First-principles data

Q: What does PBEsol give for a thin (10-10)-oriented layer of Hf6Sb2As (about 13 Å thick (on the ordered crystal's own axes), with Zr for the outermost Hf)?
A: The work function is 3.9 eV.

Task: estimate the r2SCAN result for a copper substitutional on manganese (5-fold site) in Mn4N3 in I4/mmm (1 in 20).
Answer: electronic DOS in a window of about ±0.4 eV centered on the Fermi energy 0.345 states/eV per atom, spin polarization near the Fermi level -47.56 %, net μ_spin per cell 1.208 Bohr magnetons and maximum atom-resolved spin moment 3.506 Bohr magnetons